YBi2ScO8 (space group C2/c) by r2SCAN+rVV10 => atomic volume 12.8 Å^3/atom
KPbOF (space group F-43m, cubic) by vdW-DF-cx => atomic volume 18.9 Å^3/atom
InSb3S6 (space group Cmc2_1, orthorhombic) by r2SCAN+rVV10 => atomic volume 26.1 Å^3/atom
Ta2HgC (space group P-3m1, trigonal) by r2SCAN meta-GGA => atomic volume 15.5 Å^3/atom